compound	symmetry	case	theory	density of states within about 0.4 eV of the Fermi level [states/eV per atom]
trigonal Hf₄TaSe₁₀	P3̄m1	As substitutional on Se (site 1 of 5), site fraction 1/40	HSE06+D3(BJ)	0.168
cubic PdPS	P2₁3	-	rMS-RPBEl	0.453